Formula & Symmetry & Functional & Remark & Highest mode slope [cm-1/GPa] & Highest mode Gruneisen parameter & Least Gruneisen parameter of modes from 50 cm-1 & Bulk modulus [GPa] \\
\hline
Y3InO & Pm-3m & r2SCAN & - & 10.1 & 2.28 & 0.9 & 87 \\
layered perovskite In$_{2}$La$_{2}$BaO$_{7}$ & - & r2SCAN & - & 8.0 & 1.60 & 0.47 & 135 \\
La5Ge2C2 & Pbam & r2SCAN & - & 2.3 & 0.11 & -1.5 & 57 \\
Ni$_{4}$La$_{3}$Ge$_{4}$ & Immm, orthorhombic & r2SCAN & - & 4.5 & 1.83 & 1.2 & 103 \\
YAM (Al$_{2}$Y$_{4}$O$_{9}$) & - & r2SCAN & - & 5.5 & 0.78 & -1.4 & 129 \\
K6Co2O5 & P42/mnm & r2SCAN+U & - & 12.6 & 0.78 & -1.6 & 40 \\
InO$_6$RhSr$_3$ & R$\bar{3}$c, No. 167 & r2SCAN & - & 4.7 & 0.97 & 0.89 & 120 \\
Co$_{3}$Sb$_{4}$O$_{6}$F$_{6}$ & R3, rhombohedral & r2SCAN+U & - & 3.2 & 0.32 & 0.1 & 71 \\
NaCl-type GdP & - & r2SCAN & - & 5.5 & 2.25 & 2.25 & 85 \\
ZrCuSiAs-type LaMnAsO & P4/nmm & r2SCAN & - & 3.8 & 0.63 & 0.5 & 72 \\
Au$_{2}$CaGe$_{2}$ & I4/mmm, tetragonal & r2SCAN & - & 7.6 & 2.61 & 1.62 & 85 \\
Se$_{2}$S & P2$_{1}$, monoclinic & r2SCAN+rVV10 & - & 2.4 & 0.09 & -0.33 & 13 \\
CdZn4Se4S & Imm2 & r2SCAN & - & 8.1 & 1.67 & -1.2 & 64 \\
AuSrSi$_{3}$ & I4mm, tetragonal & r2SCAN & In frozen waves, with the same functional and other k-points, the mode nearest to the one at 375 cm⁻¹ lies at 356, so that frequency is doubtful & 5.8 & 1.39 & 1.14 & 90 \\
B2 ZnSc & Pm$\bar{3}$m, cubic & r2SCAN & - & 4.4 & 1.76 & 1.76 & 82 \\
Fe$_{4}$Mn$_{8}$Y & Cm, monoclinic & r2SCAN & - & 5.0 & 1.33 & 0.6 & 81 \\